Computed values

formula & symmetry & system & functional & calculated energy gap [eV] \\
\hline
CaIn$_{4}$La & No. 44 & uniaxially strained by -1% along [100] & GGA-PBEsol & 0.00 \\
Mg$_{2}$S$_{3}$Zn & No. 164 & - & r2SCAN meta-GGA & 2.12 \\